Simulation summary

Within phonons alone in r2SCAN, at 300 K, Ti2TaC3 (space group Immm) is found to have an electronic mean free path ℓ at room temperature calculated with r²SCAN of 7.8 nm.
Sr6C20P3 (space group P-1) was studied in r2SCAN meta-GGA, where its magnetic moment equals 0.00 μB per atom.
LuGaSeS (space group No. 160) was studied in r2SCAN meta-GGA, where its enthalpy of formation equals -1.39 eV/atom.
Hf₃Zr₃NiTe₂ (space group No. 189) was studied in r2SCAN meta-GGA, where its magnetic moment equals 0.00 μB per atom.
MgRh4Al3 (space group Im-3m) was studied in r2SCAN meta-GGA, where its lowest principal value of ρe-ph at room temperature from the r2SCAN functional equals 2.72 micro-ohm cm, its resistivity anisotropy ρ_max/ρ_min (r2SCAN) equals 1, its ρph(77 K) from Ziman's resistivity formula equals 0.29 micro-ohm cm, its r2SCAN phonon-limited TCR at room temperature equals 0.40 % per K, its τ_Drude (300 K, r2SCAN) equals 71.4 fs and its plasma energy ħω_p (r2SCAN) equals 5.02 eV.
Within r2SCAN+rVV10, Na₆CdTe₄ (space group No. 111) (remark: without LO-TO splitting) is found to have a top zone-centre optical mode of 208 cm^-1.
Nb2S4IBr3 (space group Cm) was studied in HSE06 hybrid DFT, where its calculated band gap Eg equals 1.55 eV.
lead scandium antimonate (space group No. 146) was studied in HSE06 hybrid DFT, where its enthalpy of formation equals -1.89 eV/atom.
orthorhombic arsenic anhydride (gap: G0W0, wavelength: 230, thickness: 500) was studied in r2SCAN meta-GGA, where its calculated Kane parameter Ep for the transition across the lowest direct bandgap equals 0.00 eV.
mercury(I) molybdate (space group No. 13) was studied in r2SCAN+rVV10, averaged at 300 K, where its avg. mh* equals 0.96 m₀.
KPt₂N (space group No. 123) was studied in r2SCAN meta-GGA, where its enthalpy of formation equals 0.11 eV/atom.
Within r2SCAN+rVV10, TlLuS₂ (space group No. 164) is found to have a calculated band gap Eg of 0.67 eV.
Zn₃WN₄ (space group No. 215) was studied in derived from a calculation of effective masses (r2SCAN on LDA's structure, without spin-orbit coupling), where its mean effective mass ratio max(me*, mh*)/min(me*, mh*) equals 1.24.
Within r2SCAN+rVV10, CsTaS₃ (space group No. 36) is found to have a calculated band gap Eg of 0.75 eV.
BaAuPb₃ (space group No. 65) was studied in r2SCAN meta-GGA, where its theoretical density equals 9.72 g/cm³, its energy above the convex hull of competing phases equals 55 meV per atom, its cohesive energy of the solid equals 3.20 eV/atom and its density of states at the Fermi level equals 0.42 per eV per atom.
Within HSE06 hybrid DFT, SiCH₂Br₂ (space group No. 9) is found to have a calculated band gap Eg of 5.27 eV.
Within r2SCAN with spin-orbit coupling, thallium bismuth diselenide (space group No. 156) is found to have a Rashba spin-orbit coupling strength at the top of the valence band in r2SCAN of 1.56 eV Å and a r2SCAN VBM valley splitting of 0.000 meV.
Within r2SCAN+rVV10, LaRh₃B₂ (space group No. 191) is found to have a signed spin polarisation of the current (majority +, minority −) of 0.0 %, an RMS Fermi velocity vF,rms of 5.14 10⁵ m/s, a minimum plasma energy ħω_p over all directions of 3.41 eV, a bulk resistivity times mean free path, ρ0λ of 10.8 10⁻¹⁶ Ω m², a product of bulk resistivity and mean free path along the most favourable axis of 5.4 10⁻¹⁶ Ω m² and a resistivity–mean free path product along the least favorable axis of 21.2 10⁻¹⁶ Ω m².
BaAgTeBr (space group No. 129) (temperature: 300, bands: hse06, carriers: electrons, doping: 19) was studied in r2SCAN's bands fitted to HSE06's (with spin-orbit coupling), where its electronic band gap used (HSE06 hybrid functional, spin-orbit effects included) equals 1.44 eV.
δ-aluminium oxide hydroxide (space group No. 31) was studied in r2SCAN meta-GGA, where its enthalpy of formation equals -2.48 eV/atom. Measurements on AlO(OH) (boehmite, Cmcm) find a formation enthalpy of -1000 kJ/mol, or -2.591 eV/atom (298 K).
Within r2SCAN meta-GGA, CdReCO₆ (space group No. 2) is found to have an optical permittivity ε_opt of 2.78, a lowest zone-centre optical mode frequency of 43 cm^-1 and a highest optical phonon frequency for q → 0 including the nonanalytic term of 1679 cm^-1.
Within HSE06 hybrid DFT, RbNaHfO₃ (space group No. 63) is found to have a calculated band gap Eg of 5.26 eV.
Within GGA-PBEsol, RuPdAl₂ (space group No. 225) is found to have a magnetic moment of 0.00 μB per atom.
Within r2SCAN meta-GGA, scandium digermanate (space group No. 15) is found to have an enthalpy of formation of -2.74 eV/atom.
Within r2SCAN meta-GGA, chalcopyrite AgFeSe₂ is found to have a CBM effective mass of 1.72 m₀.
palladium phosphide sulfide (space group No. 14) was studied in HSE06 hybrid DFT, where its calculated smallest valence-to-conduction band separation at the same k-point equals 1.71 eV. Measurements on PdPS (Pbcn) find an optical gap of 1.38 eV (single crystal, 298 K, optical transmission).
CsPbCl2F (space group P4/mmm) was studied in r2SCAN meta-GGA, where its magnetic moment equals 0.00 μB per atom.
SnIF (space group Ama2) was studied in r2SCAN meta-GGA, where its magnetic moment equals 0.00 μB per atom.
Within r2SCAN meta-GGA, NiAs-type titanium monosulphide is found to have a theoretical density of 4.48 g/cm³, an energy above the convex hull of competing phases of 65 meV per atom, a cohesive energy of the solid of 5.40 eV/atom and a density of states at the Fermi level of 0.71 per eV per atom. When it is measured, the density is 4.57 g/cm³ (x-ray).
Within r2SCAN+rVV10, CsCu₂S₂ (space group No. 127) is found to have an enthalpy of formation of -0.63 eV/atom.
kyawthuite (bismuth antimonate) was studied in r2SCAN, averaged at 300 K, where its avg. mh* equals 2.52 m₀.
Within r2SCAN+rVV10, protactinium(IV) chloride (space group No. 141) is found to have a calculated band gap Eg of 0.86 eV.